First-principles data

Within r2SCAN, Ti4Cd5N3 (R-3m) is found to have an energy of formation of -1.02 eV per atom.
Within r2SCAN, CdSO4 (I41/a) is found to have an energy of formation of -1.49 eV per atom. When CdSO4 (Pmn21) is measured, the formation enthalpy is -935 kJ/mol, or -1.62 eV/atom (298 K).
Within r2SCAN+rVV10, thallium metaphosphate (C222_1) is found to have an energy of formation of -1.99 eV per atom.
Within r2SCAN, Al7N5 (P3m1) is found to have an energy of formation of -1.24 eV per atom.
Na2Ba4V2O9(O2) (P-1) was studied in r2SCANh, where its energy of formation equals -2.70 eV per atom.
beta-lithium nitride (P6_3/mmc) was studied in PBEsol, where its energy of formation equals -0.41 eV per atom. When Li3N (P6/mmm) is measured, the formation enthalpy is -165 kJ/mol (298 K).
Within r2SCAN, Ni5Al3Si7 (I-4m2) is found to have an energy of formation of -0.49 eV per atom.
Within r2SCAN+rVV10, HoScCl6 (F222) is found to have an energy of formation of -2.58 eV per atom.
Within r2SCAN+rVV10, YAgTe2 (Pnma) is found to have an energy of formation of -1.07 eV per atom.
Within r2SCAN, K2HfTeO6 (Fm-3m) is found to have an energy of formation of -2.31 eV per atom.
Hg3TeO6 (Ia-3) was studied in r2SCAN, where its energy of formation equals -0.71 eV per atom.
Within r2SCAN, Zr2Ru2PtGe2 (P-4m2) (spin-unpolarized) is found to have an energy of formation of -0.72 eV per atom.
Ce2CoGe (Amm2) was studied in r2SCAN, where its energy of formation equals -0.47 eV per atom.
Tl2Cu11Se7 (I4/mmm) was studied in r2SCAN, where its energy of formation equals -0.15 eV per atom.
Pb4OF6 (P-43m) was studied in r2SCAN, where its energy of formation equals -2.30 eV per atom.
Tl3ICl2 (P4/mmm) was studied in r2SCAN+rVV10, where its energy of formation equals -1.03 eV per atom.